Simulation summary

BiP₂Y₃ (No. 164), at 2 gigapascals; DFT-PBEsol; V/N 23.8 A^3/atom
yttrium scandium hafnium nitride (YSc₂Hf₃N₆) (No. 12), +1% equibiaxial strain in (010); DFT-PBEsol; V/N 11.9 A^3/atom